{"formula": "ZrNbN2", "sg": "R-3m, No. 166", "xc": "PET-MAD-S 1.6 (machine-learned potential)", "energy relative to the P3m1 order [meV/atom]": 11.27}
{"formula": "ordered ZnSe0.5Te0.5", "sg": "Pmc21, No. 26", "xc": "Stillinger-Weber (force field)", "energy relative to the P3m1 order [meV/atom]": -13.39}
{"formula": "TaVN2", "sg": "P-6m2", "case": "P-6m2 order with 100% unlike pairs", "xc": "DFT (LDA)", "remark": "doubtful: it includes the strain energy of another functional's geometry", "energy relative to the P3m1 order [meV/atom]": -6.295}
{"formula": "ordered MoS0.5Se1.5", "sg": "P-6m2, No. 187", "xc": "DFT-PBE", "remark": "doubtful: it includes the strain energy of another functional's geometry", "energy relative to the P3m1 order [meV/atom]": 2.584}
{"formula": "ordered WS0.5Se1.5", "sg": "P-6m2, No. 187", "case": "P-6m2-type order, 20% pairs of dissimilar atoms", "xc": "WC", "remark": "doubtful: it includes the strain energy of another functional's geometry", "energy relative to the P3m1 order [meV/atom]": 0.886}
{"formula": "InAlN2", "sg": "Pmc21", "xc": "DFT-PBEsol", "energy relative to the P3m1 order [meV/atom]": -81.21}
{"formula": "W2S3Se", "sg": "P-6m2", "case": "P-6m2 order with 20% unlike pairs", "xc": "PBE+D3(BJ)", "energy relative to the P3m1 order [meV/atom]": 0.906}
{"formula": "HfZrVN3", "sg": "P-3m1, No. 164", "case": "P-3m1-type order, 0% pairs of dissimilar atoms", "xc": "DFT-PBE", "remark": "doubtful", "energy relative to the P3m1 order [meV/atom]": 2.972}
{"formula": "ordered In0.5Ga0.5P", "sg": "Pmn21, No. 31", "case": "Pm-type order, 50% pairs of dissimilar atoms", "xc": "DFT (r2SCAN)", "remark": "doubtful: it includes the strain energy of another functional's geometry", "energy relative to the P3m1 order [meV/atom]": -12.92}
{"formula": "CrTiNbN3", "sg": "P-3m1, No. 164", "case": "P-3m1-type order, 0% pairs of dissimilar atoms", "xc": "MS2", "remark": "doubtful: it includes the strain energy of another functional's geometry", "energy relative to the P3m1 order [meV/atom]": 23.66}
{"formula": "Pt3Se4Te2", "sg": "P-3m1, No. 164", "case": "P-3m1-type order, 33% pairs of dissimilar atoms", "xc": "r²SCAN+rVV10", "remark": "doubtful: it includes the strain energy of another functional's geometry", "energy relative to the P3m1 order [meV/atom]": 7.851}
{"formula": "Sn2SSe3", "sg": "P-3m1", "case": "P-3m1 order with 12% unlike pairs", "xc": "r²SCAN+D3(BJ)", "remark": "doubtful: it includes the strain energy of another functional's geometry", "energy relative to the P3m1 order [meV/atom]": 0.145}